A Ta–Zr defect pair (Ta_Hf–Zr_Hf) in o-hafnium(IV) oxide (space group #29) (charge 0, spin 1/2, about C1 symmetry, nucleus: Ta with 7 O at 2.02 to 2.26 Å, part of the defect and with the most spin) was studied in HSE06 hybrid DFT (remark: transition-metal guests' couplings missed their lab check; the electron may be partly the host's own; the orbital term is left out, and may be large; the isotropic part lacks core polarization; in a test radical the isotropic part was over 25% off the all-electron value), where its dipolar hyperfine coupling constant of ¹⁸¹Ta (T in A∥ = a_iso + 2T) equals -75.2 MHz.